Calculated properties

Calculations on HfO8Ti3 (Cm) (+1.2% biaxial strain in the (001) plane) with GFN1-xTB (tight binding) yield a conduction-band effective mass of 2.28 m₀.
With LDA, we obtain for HfS8Sn2Zr (P3m1) (+1.6% biaxial strain in the (0001) plane) a conduction-band effective mass of 0.59 m₀.
With r²SCAN, we obtain for HfO4Ti (Pmmm) (-1.2% uniaxial strain along [100]) a conduction-band effective mass of 0.92 m₀.
Calculations on a two-dimensional crystal of S3SeZr2 (+1.6% biaxial strain in its plane) with GFN1-xTB (tight binding) (remark: doubtful) yield a conduction-band effective mass of 5.29 m₀.
Calculations on Al4TeSe2S (R3m) with r²SCAN+D4 yield a conduction-band effective mass of 0.42 m₀.
Calculations on Mg8S4Se3Te (P3m1) with GLLB-SC yield a conduction-band effective mass of 0.29 m₀.
With PBEsol, we obtain for Al3La3N2O6 (Cm) (-3% uniaxial strain along [010]) a conduction-band effective mass of 0.47 m₀.
With PBEsol, we obtain for Cd3S3Se2Zn2 (Cm) (+0.75% uniaxial strain along [001]) a conduction-band effective mass of 0.10 m₀.
With PBE, we obtain for Al2BaO6Sn (R32) (at 1.5 GPa) a conduction-band effective mass of 0.19 m₀.
With PBE, we obtain for a two-dimensional crystal of HfS8Zr3 a conduction-band effective mass of 0.45 m₀.
With r²SCAN, we obtain for Al2AsSb (Cm) (Cm order with 61% unlike pairs) a conduction-band effective mass of 0.15 m₀.
With LDA, we obtain for YGaAl2N4 (C2/m) (on the lattice of YScAl2N4) a conduction-band effective mass of 0.37 m₀.
Calculations on Pb2ZrTiO6 (I4/m) with BLYP yield a conduction-band effective mass of 0.90 m₀.
With LDA, we obtain for CdPb3S4 (R-3m) a conduction-band effective mass of 0.15 m₀.
Calculations on MgS6Zn5 (Cm) (at 6 GPa) with PBE yield a conduction-band effective mass of 0.20 m₀.
Calculations on a sheet of AuCl (-0.5% biaxial strain in its plane) with PBE+D3 yield a conduction-band effective mass of 2.57 m₀.